| Compound | System | Method | Remark | Result |
|---|---|---|---|---|
| near-interface oxygen vacancy in a-SiO₂/a-InGaZnO₄ | 0.7 Å into the amorphous InGaZnO4 from interface 2 | hybrid DFT (HSE06) | one site in one model; one charge is only metastable; this method missed its lab check | trap energy E_T − E_V for the 0/-1 transition, with respect to the a-InGaZnO₄ valence band 4.38 eV |
| substitutional nitrogen (N_O) near the interface in an amorphous Al₂O₃-on-InGaZnO₄ stack, both layers amorphous | 0.2 Å into the amorphous InGaZnO4 from interface 1 | DFT (r2SCAN) | one site in one model; one charge is only metastable; the glass itself may hold the carrier; includes a wider rearrangement of the stack; its depth differs with its charge; the same calculation in HSE06 missed its lab check | trap energy E_T − E_V for the +5/+4 transition, with respect to the a-InGaZnO₄ valence band 2.16 eV |